First-principles data

Q: What does r²SCAN+rVV10 give for the (110) surface plane of maslovite (BiPtTe) (terminated by Bi over BiPt2Te)?
A: The Δz of surface Bi (positive away from the slab center) is -0.50 Å.

Q: What does DFT (r2SCAN) give for the (10-12) surface plane of CaAuP [P63/mmc, hexagonal] (terminated by AuP over 2 Ca)?
A: The Δz of surface Au (positive away from the slab center) is -0.16 Å and the Δz of surface P (positive away from the slab center) is -0.14 Å.

Task: estimate the DFT (r2SCAN) result for the (001) surface plane of Sc3CS2 [Immm, orthorhombic] (terminated by S over Sc).
Answer: Δz of surface S (positive away from the slab center) 0.03 Å

Q: What does DFT (r2SCAN) give for the (10-10) surface plane of La3BeVS7 [P63, hexagonal] (terminated by La over S, S and BeS)?
A: The Δz of surface La (positive away from the slab center) is -0.32 Å.

Q: What does r²SCAN+rVV10 give for the (0001) surface plane of Sr2Bi2Se5 [P-3m1, trigonal] (terminated by Se over Bi)?
A: The Δz of surface Se (positive away from the slab center) is 0.00 Å.

Q: What does DFT (r2SCAN) give for the (10-10) surface plane of DyPdIn [P-62m, hexagonal] (terminated by a half-occupied layer of DyPdIn over In)?
A: The Δz of surface Pd (positive away from the slab center) is -0.27 Å, the Δz of surface In (positive away from the slab center) is 0.13 Å and the Δz of surface Dy (positive away from the slab center) is -0.34 Å.

Task: estimate the DFT (r2SCAN) result for the (221) surface plane of Ti8C2N3 [C2/m, monoclinic] (terminated by Ti8C2N3 over Ti8C2N3).
Answer: Δz of surface C (positive away from the slab center) 0.11 Å and Δz of surface N (positive away from the slab center) 0.07 Å

Task: estimate the DFT (r2SCAN) result for the (10-10) surface of omega-Zr [P6/mmm] (ending in half a plane of Zr over Zr).
Answer: Δz of surface Zr (positive away from the slab center) -0.38 Å

Task: estimate the DFT (r2SCAN) result for the (010) surface of BiZn2VO6 [P-1] (ending in O over ZnO).
Answer: Δz of surface O (positive away from the slab center) -0.13 Å

Q: What does DFT (r2SCAN) give for the (110) surface plane of orthorhombic ruthenium diboride (terminated by B over Ru)?
A: The Δz of surface B (positive away from the slab center) is -0.14 Å.

Task: estimate the r²SCAN+rVV10 result for the (010) surface plane of Ba4P2O [Cmce, orthorhombic] (terminated by Ba over P).
Answer: Δz of surface Ba (positive away from the slab center) -0.02 Å

Task: estimate the DFT (r2SCAN) result for the (10-14) surface plane of O3-sodium titanium disulfide (terminated by S over NaTi).
Answer: Δz of surface S (positive away from the slab center) 0.09 Å